First-principles data

Q: What does r2SCAN give for an In atom (bonded to 6 O; 2.74 Å from the defect) at an O vacancy holding two H (charge +2; as one H on metal and a hydroxyl; the missing O was bonded to 1 Ga and 2 Zn; nearest metals Ga at 1.9 Å, Zn at 2.0 Å, Zn at 2.5 Å, Ga at 3.3 Å and Zn at 3.4 Å) in non-crystalline In–Ga–Zn oxide with [In]:[Ga]:[Zn] = 1:1:2 (remark: such values missed their lab check, which had only other elements; a learned potential made the glass)?
A: The quadrupole coupling C_Q of ¹¹⁵In is 210 MHz and the field-gradient asymmetry η is 0.67.

Q: What does r2SCAN give for an In atom (bonded to 6 O at 2.08 to 2.26 Å) in amorphous indium zinc oxide with an atomic In:Zn ratio of 1:1 (non-defective cell, melt-quench realization 5) (remark: such values missed their lab check, which had only other elements; a learned potential made the glass)?
A: The quadrupole coupling C_Q of ¹¹⁵In is -188 MHz and the field-gradient asymmetry η is 0.55.

Task: estimate the LAK on r2SCAN geometries result for an In atom (bonded to 6 O; 3.02 Å from the defect) at interstitial H (charge -1; as H on metal; nearest metals In at 1.9 Å, In at 2.0 Å, In at 2.8 Å, In at 3.0 Å and In at 3.3 Å) in In₂O₃ (amorphous) (remark: such values missed their lab check, which had only other elements; a learned potential made the glass; usually not the lowest form at this charge).
Answer: quadrupole coupling C_Q of ¹¹⁵In -264 MHz

Task: estimate the r2SCAN result for an In atom (bonded to 6 O at 2.15 to 2.38 Å) in amorphous indium zinc oxide with an atomic In:Zn ratio of 1:2 (non-defective cell, melt-quench realization 4) (remark: such values missed their lab check, which had only other elements; a learned potential made the glass).
Answer: quadrupole coupling C_Q of ¹¹⁵In -105 MHz and field-gradient asymmetry η 0.88

Task: estimate the r2SCAN result for an In atom (with a share of the trapped electrons; neighbours O at 2.12, 2.14, 2.20, 2.24 and 2.36 Å; nearest metal Ga at 3.08 Å; 2.83 Å from the defect) at interstitial H (charge -1; as a hydroxyl; nearest metals In at 2.5 Å, Ga at 2.7 Å, In at 2.8 Å, In at 2.8 Å and Ga at 2.9 Å) in amorphous indium gallium oxide with an atomic In:Ga ratio of 2:1 (remark: such values missed their lab check, which had only other elements; a learned potential made the glass; it may ionize in a larger cell; metals trap two of the electrons, and in HSE06 such forms are almost never as stable as charge +1; includes a lasting rearrangement of the glass).
Answer: quadrupole coupling C_Q of ¹¹⁵In 220 MHz and field-gradient asymmetry η 0.75

Task: estimate the r2SCAN result for an In atom (with a share of the trapped electrons; neighbours O at 2.15, 2.18, 2.26, 2.28 and 2.41 Å; nearest metal In at 2.98 Å; 2.29 Å from the defect) at an O vacancy holding one H (charge -1; as H on metal; the missing O was bonded to 3 In and 1 Zn; nearest metals In at 1.8 Å, In at 2.2 Å, Zn at 2.2 Å, In at 2.3 Å and Zn at 3.7 Å) in non-crystalline In–Ga–Zn oxide with [In]:[Ga]:[Zn] = 2:1:2 (remark: such values missed their lab check, which had only other elements; a learned potential made the glass; it may ionize in a larger cell; metals trap two of the electrons, and in HSE06 such forms are almost never as stable as charge +1).
Answer: quadrupole coupling C_Q of ¹¹⁵In 194 MHz and field-gradient asymmetry η 0.23

Q: What does HSE06 on r2SCAN geometries give for an In atom (neighbours O at 2.07, 2.14, 2.14 and 2.21 Å; H at 1.84 Å; nearest metal Ga at 2.98 Å; 1.84 Å from the defect) at interstitial H (charge -1; as H on metal; nearest metals In at 1.8 Å, In at 2.3 Å, Ga at 2.4 Å, Ga at 2.7 Å and Ga at 3.1 Å) in non-crystalline In–Ga–Zn oxide with [In]:[Ga]:[Zn] = 1:3:2 (remark: such values missed their lab check, which had only other elements; a learned potential made the glass; usually not the lowest form at this charge; includes a lasting rearrangement of the glass)?
A: The quadrupole coupling C_Q of ¹¹⁵In is 191 MHz and the field-gradient asymmetry η is 0.67.

Q: What does HSE06 on r2SCAN geometries give for an In atom (bonded to 5 O; 3.90 Å from the defect) at interstitial H (charge +1; as a hydroxyl; nearest metals In at 2.6 Å, In at 2.6 Å, In at 2.7 Å, Zn at 2.8 Å and Zn at 2.9 Å) in amorphous In-Zn oxide (In:Zn = 2:1) (remark: such values missed their lab check, which had only other elements; a learned potential made the glass; the sign means little, as η is near 1)?
A: The quadrupole coupling C_Q of ¹¹⁵In is 174 MHz.